{"formula": "TaVNb2O10", "sg": "P1", "xc": "DFT (PBE)", "energy of mixing from TaNbO5 and VNbO5 in the Cm structure [meV/atom]": 18.89}